First-principles data

Within WC, IrGa (space group R-3m, No. 166) (remark: doubtful: it includes the strain energy of another functional's geometry) is found to have an E − E(Pnma) of 17.13 meV per atom.
Within LAK, cotunnite-type SnCl2 (P21/c symmetry prior to optimization) (remark: doubtful: it includes the strain energy of another functional's geometry) is found to have an E − E(Pnma) of 0.11 meV per atom.